Simulation summary

At the r2SCAN-L level, HfGe in P63/mmc (starting from the NiAs-type structure) shows an electronic density of states near the Fermi level (within about 0.2 eV) of 0.332 states/eV per atom, an average v_F of 5.039 10⁵ m/s and a total energy with respect to the Fm-3m structure of 86.93 meV per atom.